First-principles data

At the rev-vdW-DF2 level, PbNCSCl [P2<sub>1</sub>/m, monoclinic] shows an E<sub>f</sub> of -0.39 eV/atom.